First-principles data

one-shot HSE06 on r²SCAN+rVV10 orbitals and geometries gives a free-standing (101) slab of tetragonal (P42/nmc) Hf<sub>0.5</sub>Zr<sub>0.5</sub>O<sub>2</sub> with 6 cation layers (indexed on a 3.6 × 3.6 × 5.2 Å cell, Hf and Zr in alternate planes, with 2 H2O taken up on each face, doped with 1 Ti for Hf per 45 Å² cell, dopants in the second cation layer at the face with the higher vacuum level before doping) (remark: the same calculation in r2SCAN+rVV10 missed its lab check; the doped film is only metastable with the dopants in the middle) a segregation energy from the film's middle (negative if favorable) of -0.181 eV per Ti.
r²SCAN predicts that Si<sub>Ga</sub>–Al<sub>Ga</sub> in β-Ga<sub>2</sub>O<sub>3</sub> in C2/m, no. 12 (charge +1, at a 6-fold site of Ga and a 4-fold site of Ga, Cs symmetry, local vibrational mode: the highest of 4, mainly a stretch of O-Si) (remark: its lab check passed, but had no case like this) has an isotope shift of the harmonic wavenumber (³⁰Si in place of ²⁸Si at the defect's Si) of -10.5 cm-1 and an isotope shift of the harmonic wavenumber (¹⁸O in place of ¹⁶O at an O 1.65 Å from the defect's Si) of -17.8 cm-1.
r²SCAN+rVV10 predicts that the MoSSe/MoSSe bilayer (AbA BcB, bottom layer S-Mo-Se, top layer Se-Mo-S, both read upward) (P = 2 GPa along the layer normal, ABC notation starting at the bottom, uppercase for anion sites) (remark: not checked against measurements) has a valence band maximum relative to the vacuum above (at Γ) of -5.973 eV, a share of the valence band maximum on layer 1 from the bottom of 44 %, a share of the valence band maximum on layer 2 from the bottom of 56 %, a conduction band minimum relative to the vacuum above (at K) of -4.647 eV, a share of the conduction band minimum on layer 1 from the bottom of 100 % and a share of the conduction band minimum on layer 2 from the bottom of 0.00 %.
HSE06 on r²SCAN geometries gives ZnSe (F-43m) with Na on 3.12% of the Zn sites (6.9×10²⁰ cm⁻³) (periodic array of neutral dopants, at the undoped r2SCAN lattice, no spin-orbit coupling) (remark: not checked against measurements) a band velocity relative to the undoped band's (corrected for the array's band folding, at the Fermi surface) of 0.91, a spectral weight kept by the unfolded band (at the Fermi surface) of 84 %, a share of the band on Na (at the Fermi surface) of 0.3 % and a share of the band on the replaced atom before doping (at the Fermi surface) of 0.6 %.
r²SCAN+rVV10 gives the etch step (*Si)3CF + HF(g) → (*Si)2CHF + *SiF (HF breaking the C-Si back bond) on 4H-SiC(000-1) surface with each topmost C atom terminated by one F atom (in-plane cell area of 0.98 nm²) (remark: on the hexagonally stacked one of this polytype's two terraces) a zero-point correction to the adsorption energy before reaction of 0.02 eV.
HSE06 predicts that N on O's site in HfZrO4 in Pc (on the O site with 2 Hf + 1 Zr neighbours at a mean 2.11 Å, net spin 1 μB at charge +2 and 0 μB at charge +1, in a metastable form at charge +2) (remark: such barriers missed their lab check, and real ones can be far lower) has a classical capture barrier from the configuration-coordinate curves (electron capture at charge +2) of 1.55 eV and a Marcus capture barrier (electron capture at charge +2) of 1.25 eV.
r²SCAN+rVV10 gives monoclinic P21/c HfO<sub>2</sub> co-doped with Y (12.5%) and W (6.25%) on the cation sublattice (cell and ions relaxed to zero stress, single Hf<sub>26</sub>Y<sub>4</sub>W<sub>2</sub>O<sub>64</sub> SQS cell) (remark: not checked against measurements) a Hill bulk modulus of 168 GPa and a Hill shear modulus of 94 GPa.
G0W0@ωB97X-D3(BJ)//ωB97X-D3(BJ) predicts that gaseous Ti(NMe2)(OH) (name: (dimethylamido)(hydroxo)titanium) (remark: not checked against measurements) has a binding energy of occupied level 13 (counted from the highest, with levels of like energy grouped) of 22.9 eV, a binding energy of occupied level 14 (counted from the highest, with levels of like energy grouped) of 27.1 eV and a binding energy of occupied level 15 (counted from the highest, with levels of like energy grouped) of 29.3 eV.